Calculated properties

[r2SCAN] amorphous 3:2:1 indium-gallium-zinc oxide, O atom (bonded to 2 In and 2 Ga; 3.22 Å from the defect) at interstitial H (charge -1; as H on metal; nearest metals Zn at 1.7 Å, Zn at 1.8 Å, Ga at 3.1 Å, Zn at 3.1 Å and Ga at 3.2 Å) (remark: such values missed their lab check; a learned potential made the glass; usually not the lowest form at this charge): ¹⁷O NMR quadrupolar coupling parameter C_Q = 3.02 MHz, quadrupolar asymmetry = 0.40